Calculated properties

| crystal | symmetry | system | functional | remark | result |
|---|---|---|---|---|---|
| RhAl | Pm-3m | Cu on Al's site | RPBE | not checked against measurements | defect formation energy relative to the lowest-energy Cu site at the Rh-rich limit where a native defect becomes spontaneous 0.00 eV; defect formation energy relative to the lowest-energy Cu site at the Al-rich limit where a native defect becomes spontaneous 0.76 eV; E_f − E_f,min for Cu sites at mid-range chemical potentials 0.00 eV |
| Ni2Al3 | P-3m1 | interstitial Cu | RPBE | not checked against measurements | defect formation energy relative to the lowest-energy Cu site at the Ni-rich limit where a native defect becomes spontaneous 0.00 eV; defect formation energy relative to the lowest-energy Cu site at the Al-rich limit where a native defect becomes spontaneous 0.75 eV; E_f − E_f,min for Cu sites at mid-range chemical potentials 0.30 eV |